DFT results

Task: estimate the HSE result for Al2Ga3AsSb4 [Imm2].
Answer: cell volume per atom 28 Å³ per atom

Q: What does r²SCAN+D3(BJ)+SOC give for ZnAuY4 [P4/mmm]?
A: The computed energy gap is 0.0 eV.

Task: estimate the HSE result for MgSr2Zn [P4/mmm].
Answer: C13 18.24 GPa, C33 26.70 GPa, C44 21.04 GPa, Voigt-Reuss-Hill Poisson ratio ν_VRH 0.265, speed of sound (longitudinal, polycrystalline) 3.412 km s⁻¹ and transverse elastic wave velocity in the polycrystal 1.931 km s⁻¹

Task: estimate the r²SCAN result for GeSiO4 [Cmmm] (remark: without LO-TO splitting).
Answer: highest Γ-point phonon frequency 906 cm⁻¹

Q: What does r²SCAN give for Sc3SiTe2 [C2/m]?
A: The near-Fermi-level density of states (DOS, window half-width ≈ 0.4 eV) is 0.405 states/eV per atom and the maximum phonon frequency at Γ (simulation cell) is 348.9 cm⁻¹.

Task: estimate the PET-OMat-S+D3(BJ) (machine-learned potential) result for TaScO4 [C2/c] (-2.4% (001) biaxial strain).
Answer: cell volume per atom 11 Å³ per atom

Q: What does DFT-LDA give for SrPt3Al2 [P6/mmm]?
A: The formation energy per atom is -1.0 eV atom⁻¹.

Task: estimate the SG4 result for RbNaMg2Sb2 [P4mm].
Answer: wavenumber of the lowest-lying optical phonon at the Brillouin zone centre (negative if imaginary) 66.27 cm⁻¹

Q: What does r²SCAN give for Al3InAu2 [P-4m2]?
A: The unit cell dimension a is 4.324 Å, the cell length c is 6.233 Å, the ρ is 8.404 g/cm3 and the average nearest-neighbour interatomic distance is 2.642 Å.

Q: What does GGA-PBEsol give for LaTaN2O [Ima2]?
A: The conduction-band effective mass is 0.37 m0.

Q: What does HSE give for K3BrCl2F6 [C2/m]?
A: The formation energy per atom is -1.7 eV atom⁻¹.

Task: estimate the r²SCAN result for Al3Cu2Ir [Cmmm].
Answer: near-Fermi-level density of states (DOS, window half-width ≈ 0.2 eV) 0.221 states/eV per atom, direction-averaged Drude plasma frequency 5.401 eV and bulk resistivity × MFP, directional mean 14.86 10⁻¹⁶ Ω m²